| formula | space group | case | functional | remark | result |
|---|---|---|---|---|---|
| C2H10As2N2O4 | C2/c | excess electron self-trapped as a small polaron | r2SCAN+rVV10 | - | trapping energy 0.91 eV; level below conduction band 2.86 eV; distortion energy 1.95 eV |
| ordered BeSiAs1.5P0.5 | C2 | excess electron self-trapped as a small polaron | r2SCAN | no self-trapped carrier was found | trapping energy 0.00 eV |